Calculations on Al2PAs [P-4m2, #115] (-2.4% uniaxial strain parallel to [001]) with LDA yield a V/N of 21.0 A^3/atom.
With GGA-PBEsol, we obtain for Ga4PAsSb2 [Pmm2, #25] a V/N of 24.8 A^3/atom.